Q: What does r2SCAN+rVV10 give for the (201) surface of LiHgZnInSe2S2 [P1]?
A: The surface energy is 0.55 J/m2.

Q: What does r2SCAN+U+rVV10 give for the (310) surface plane of Ca2Ni3O8 [C2/m, #12] (ISPIN = 1)?
A: The surface energy is 1.63 J/m2.

Q: What does DFT-r2SCAN give for the (310) surface plane of BaCaGa4O8 [Imm2, #44]?
A: The surface energy is 1.23 J/m2.

Q: What does DFT-r2SCAN give for the (112) surface plane of Zr5AgIn2 [I4/mcm, #140]?
A: The surface energy is 1.58 J/m2.

Task: estimate the r2SCAN+rVV10 result for the (021) surface plane of Tl2CuVTe4 [Fddd, #70] (remark: perhaps lowered by a distortion).
Answer: surface energy 0.25 J/m2

Q: What does DFT-r2SCAN give for the (112) surface plane of SmCoGa5 [P4/mmm, #123] (ISPIN = 1)?
A: The surface energy is 1.21 J/m2.

Q: What does DFT-r2SCAN give for the (001) surface of MgZnGaSbN4 [Pc] (remark: may be polar)?
A: The surface energy is 1.44 J/m2.

Q: What does DFT-r2SCAN give for the (011) surface plane of Ba3Au(PF6)8 [Fmm2, #42] (remark: perhaps lowered by a distortion)?
A: The surface energy is 0.15 J/m2.